DFT results

Task: estimate the PBEsol ΔSCF on r2SCAN geometries result for an added F atom (bonded to 5 Ti at 2.05 to 2.09 Å; 2.1 Å into the electrode from the electrode's outer plane) at F on C's site (2.1 Å into the electrode from the electrode's outer plane) in a stack of monoclinic HfO2(001) film with Ti3AlC(001) top and bottom electrodes (remark: atoms' shifts narrowly missed their lab check; one small model of the interface; includes a wider rearrangement of the stack; the stack's own moments are left out).
Answer: F 1s XPS peak position in binding energy (E_F = 0, calibrated to one measured peak) 687.76 eV

Q: What does r²SCAN give for Al on Mg's site next to B on Mg's site in MgO in Fm-3m (charge +2, Cs symmetry, local vibrational mode: the highest of 4) (remark: its lab check passed, but had no case like this)?
A: The harmonic wavenumber ν̃ is 1160 cm-1, the harmonic vibrational frequency (78-site supercell, single k-point) is 1156 cm-1 and the harmonic vibrational frequency with the defect's ¹¹B replaced by ¹⁰B is 1202 cm-1.

Task: estimate the HSE06 (partly with r2SCAN force constants) + T-matrix and Boltzmann transport result for Pd at the Ga position in GaN (neutral charge state, spin moment 3 μ_B, defect density 1×10²⁰ cm⁻³, orientationally averaged) (remark: the same calculation in r2SCAN missed its lab check; leaves out scattering by the defect's spin or reorientation).
Answer: lattice contribution to the thermal conductivity at 200 K 194 W/mK, lattice contribution to the thermal conductivity at 400 K 100 W/mK and lattice contribution to the thermal conductivity at 600 K 70.3 W/mK

Q: What does HISS give for Ti on Hf's site next to interstitial H in monoclinic HfO2 in P21/c (net spin 0 μB at charge -1 and 1 μB at charge -2, in a metastable form at charge -1) (remark: one charge is never the lowest (negative U); the pair isn't bound at some charges; this method missed its lab check)?
A: The (1−/2−) charge transition level above the VBM is 4.09 eV and the (1−/2−) charge transition level below the CBM is 2.48 eV.

Q: What does HSE06 give for La_Hf in a stack of (010)-oriented m-HfO2 between (001)-oriented TiN electrodes with an O excess of 7.5 nm⁻² (8.5 angstrom from the electrode's outer atomic plane at interface no. 1, inside monoclinic HfO2, bonding partners 7 O, 9.4×10¹³ per square centimetre) (remark: one site in one model; far spins add noise; a hybrid's energy for a metal is a doubtful reference; not checked against measurements)?
A: The energy of formation with respect to double hexagonal close-packed lanthanum and hexagonal close-packed hafnium, with the Fermi level set by the electrode is 1.69 eV.

Q: What does optB88-vdW//rev-vdW-DF2 give for HCHO(ads) → CH2(ads) + O(ads) on acetylacetonate-covered Ru(0001) (2.5 ligands/nm²) (1.59 nm² cell, acac: acetylacetonate) (remark: not checked against measurements)?
A: The reaction energy relative to isolated adsorbed species, without coadsorbate interactions is -0.97 eV.

Q: What does HSE06 give for Gd at the Si position in hafnon (HfSiO4)?
A: The shortest Gd–O separation, defect charge 0 is 2.04 angstrom, the displacement of Gd from the lattice site in charge state 0 is 0.61 angstrom, the shortest Gd–O separation, defect charge -1 is 2.05 angstrom and the displacement of Gd from the lattice site in charge state -1 is 0.53 angstrom.

Task: estimate the LDA on r2SCAN+rVV10 geometries result for a shorted capacitor of polar (Pca21) Hf0.5Zr0.5O2 (001) between Si-ended CoSi2(001) electrodes (8 cation planes thick, ordered alloy, fluorite-type CoSi2 strained to fit the film, abrupt single-domain model, polarization counted from cubic fluorite, with 1/2 O removed and 1/2 N added for each outermost cation at its top interface) (remark: not checked against measurements; the electrode is strained by up to 5.1%).
Answer: difference in average electron barrier height of the two interfaces (polarization up minus down) 0.26 eV and energy of the up-polarized state relative to the down-polarized state 0.15 J m⁻²

Q: What does HSE06-D3(BJ)//r2SCAN+rVV10 with a ωB97M-V cluster correction give for the reaction O-WCl4* + AlEt3 → O-WEtCl3* + AlEt2Cl (ligand swap with a co-reactant; following O-H* + WCl5 → O-WCl4* + HCl; the grafted W is bonded to one O and one OH of the surface) on α-cristobalite SiO2(101) with 4.9 single Si-OH groups per nm² (1.63 nm² surface cell) (remark: not checked against measurements; a lower path may exist)?
A: The overall energy barrier including desorption (largest rise from any state to a later one) is 1.33 eV.

Q: What does r²SCAN give for Ti at the Zr position complexed with N at the O position in monoclinic ZrO2 in P2_1/c, No. 14 (charge +3, at a 3-fold site of O, C1 symmetry, local vibrational mode: the only one) (remark: its lab check passed, but had no case like this)?
A: The harmonic wavenumber ν̃ is 926 cm-1 and the harmonic LVM frequency (defect nitrogen as ¹⁵N instead of ¹⁴N) is 909 cm-1.

Task: estimate the optB88-vdW//rev-vdW-DF2 result for the reaction Hf(NH2)Cp2* → Hf(NH2)(Cp)* + (Cp)* on Hf/N-terminated HfN(100) (remark: this method puts whole depositions too far uphill).
Answer: reaction energy relative to isolated adsorbed species, without coadsorbate interactions -0.50 eV

Task: estimate the HSE06 result for Mn in an interstitial position complexed with a substitutional Ga impurity in Si (charge 0, spin 2, about Cs symmetry, nucleus: Mn with 9 Si at 2.45 to 2.80 Å and 1 Ga at 2.49 Å, part of the defect and with the most spin) (remark: transition-metal guests' couplings missed their lab check; the orbital term is left out, and may be large).
Answer: A_iso(⁵⁵Mn) -110 MHz and axial hyperfine constant b(⁵⁵Mn) (A∥ = A_iso + 2b) -10.0 MHz

Task: estimate the LAK on r2SCAN geometries result for a Zn atom (bonded to 3 O; to 4 O without the defect; 2.39 Å from the defect) at an O vacancy (charge +2; the missing O was bonded to 1 In and 2 Zn; nearest metals Zn at 2.0 Å, In at 2.1 Å, Zn at 2.4 Å, Zn at 3.4 Å and Zn at 3.4 Å) in In-Zn-O in the amorphous phase (In:Zn at. ratio 1:1) (remark: such values missed their lab check; a learned potential made the glass; includes a lasting rearrangement of the glass).
Answer: zinc-67 quadrupolar coupling C_Q 57.5 MHz

Q: What does r2SCAN+rVV10 give for wurtzite AlN with 16.7% Be and 16.7% Ti on the cation sublattice (stress-free, single Al32Be8Ti8N48 special quasirandom structure, collective polarization reversal through the hexagonal-BN-like intermediate)?
A: The volume per cation at the transition state is 19.36 Å³, the c/a ratio at the transition state is 1.289 and the computed energy band gap (at the transition state) is 0.6 eV.

Q: What does PBEsol + Landauer transport give for Mo-for-Al substitution at the (211) twin boundary in θ-CuAl2 (solute concentration per unit boundary area: 2.71 nm⁻²) (remark: the same calculation in r2SCAN missed its lab check on pure metals' clean boundaries; may include another fault beside the boundary; may not be converged)?
A: The solute-induced increase in specific grain boundary resistance is 0.356 fΩ m², the RA is 1.22 fΩ m², the 1 − T̄ (T̄ = mean electron transmission probability) is 54.7 % and the specific Landauer conductance (per unit area) is 0.4474 ×10¹⁵ S/m².

Task: estimate the r2SCAN on HSE06 geometries result for a substitutional O impurity complexed with a substitutional Mg impurity in C in Fd-3m, No. 227 (spin-1/2 center with charge -1, near-Cs symmetry).
Answer: total spin population on the C atoms 0.91 electrons, total spin population on the Mg atoms 0.01 electrons and total spin population on the O atoms 0.09 electrons